First-principles data

With r2SCAN+D4, we obtain for Bi2Ge4Se7 [R-3m, rhombohedral] a mass density of 6.10 g/cm3 and an energy relative to competing phases of 41 meV/atom.